Crystal & Symmetry & Case & Method & Remark & Result \\
\hline
Li$_{2}$Si & R-3m, No. 166 & r2SCAN structure & PBEsol + Boltzmann transport with a constant mean free path & the same calculation in r2SCAN missed its lab check; so anisotropic that a polycrystal's value can lie far from the mean & Hall carrier concentration n$_{H}$ at 295 K (from the magnitude of the mean R$_{H}$) 1.86 ×10²² cm⁻³; Hall mobility per nm of mean free path at 295 K 1.46 cm2/V·s \\
CaIr3Si7 & R-3c & r2SCAN structure & PBEsol + Boltzmann transport with a constant mean free path & the same calculation in r2SCAN missed its lab check & Hall carrier concentration n$_{H}$ at 295 K (from the magnitude of the mean R$_{H}$) 1.48 ×10²² cm⁻³; Hall mobility per nm of mean free path at 295 K 1.36 cm2/V·s \\
cubic AlPt$_{3}$ & - & r2SCAN structure & r2SCAN + Boltzmann transport with a constant mean free path & this method missed its lab check; the lattice has imaginary phonons at 295 K in one or more functionals & Hall carrier concentration n$_{H}$ at 295 K (from the magnitude of the mean R$_{H}$) 3.18 ×10²² cm⁻³; Hall mobility per nm of mean free path at 295 K 1.99 cm2/V·s \\
YPd2O4 & I41/a & r2SCAN structure & HSE06 + Boltzmann transport with a constant mean free path & the same calculation in r2SCAN missed its lab check; the mean Hall coefficient's sign depends on the scattering that is assumed; so anisotropic that a polycrystal's value can lie far from the mean; numerically unsure, as it hardly conducts in one direction & Hall carrier concentration n$_{H}$ at 295 K (from the magnitude of the mean R$_{H}$) 4.87 ×10²² cm⁻³ \\